Calculated properties

| crystal | system | method | remark | decadic logarithm of the reactive sticking coefficient at 300 °C in the absence of blocking by the layer |
|---|---|---|---|---|
| the reaction CH4* → CH3* + H* on Mo(321) precovered with 5.4 C per nm² | 1.11 nm² cell | harmonic transition-state theory on RPBE//rev-vdW-DF2 | the layer has a lower arrangement that the search missed; the surface itself rearranges; counts from the reactant's rearranged layer; any barrier to entering the layer is left out | -4.0 |